Calculated properties

InGaSeTe (P3m1) was studied in PET-MAD-S 1.6+D3(BJ) (machine-learned potential), where its G<sub>VRH</sub> equals 16.35 GPa, its Young's modulus (Voigt–Reuss–Hill average) equals 40.76 GPa, its stiffness matrix element C11 equals 71.06 GPa, its stiffness matrix element C12 equals 20.76 GPa, its stiffness matrix element C13 equals 10.71 GPa and its stiffness matrix element C33 equals 33.98 GPa.